| crystal | space group | theory | result |
|---|---|---|---|
| TcSi23O44(BO3) | P1 | r²SCAN | density 2.72 g/cc; E_hull (compound itself excluded from the hull) 88 meV atom⁻¹; cohesive energy of the solid 6.39 eV/atom |
| V2Mo2O11 | R-3m | r²SCAN+rVV10 | density 3.80 g/cc; E_hull (compound itself excluded from the hull) 117 meV atom⁻¹; cohesive energy of the solid 5.72 eV/atom |
| CaLaCo2Al4 | P21/m | GGA-PBEsol | density 4.65 g/cc; E_hull (compound itself excluded from the hull) 71 meV atom⁻¹; N(E_F) 0.45 per eV per atom |
| Bi4V2O11 | P21/c | r²SCAN | density 7.53 g/cc; cohesive energy of the solid 4.81 eV/atom |
| MgHfWN4 | P4122 | r²SCAN | density 8.77 g/cc; E_hull (compound itself excluded from the hull) 101 meV atom⁻¹; cohesive energy of the solid 6.17 eV/atom |
| Co2VAl | Fm-3m | r²SCAN | density 6.96 g/cc; E_hull (compound itself excluded from the hull) -82 meV atom⁻¹; cohesive energy of the solid 4.85 eV/atom; N(E_F) 0.28 per eV per atom |
| Ni6Ir15Cu2Au4 | C2/m | r²SCAN | density 18.46 g/cc; E_hull (compound itself excluded from the hull) 58 meV atom⁻¹; cohesive energy of the solid 5.75 eV/atom; N(E_F) 0.82 per eV per atom |
| Cd16Zn16OTe31 | Cmm2 | HSEsol | density 5.87 g/cc; E_hull (compound itself excluded from the hull) 39 meV atom⁻¹ |
| Ge3Se4 | C2/m | r²SCAN | density 5.50 g/cc; E_hull (compound itself excluded from the hull) 133 meV atom⁻¹; cohesive energy of the solid 3.25 eV/atom; N(E_F) 0.33 per eV per atom |
| Ba3O(TeO3)2 | C2/c | r²SCAN | density 5.09 g/cc; E_hull (compound itself excluded from the hull) 77 meV atom⁻¹; cohesive energy of the solid 4.73 eV/atom |
| Ti9N7 | P-1 | r²SCAN | density 5.17 g/cc; E_hull (compound itself excluded from the hull) 13 meV atom⁻¹; cohesive energy of the solid 6.52 eV/atom; N(E_F) 0.46 per eV per atom |
| Ca2BiI | P-6m2 | r²SCAN+rVV10 | density 4.88 g/cc; cohesive energy of the solid 3.39 eV/atom |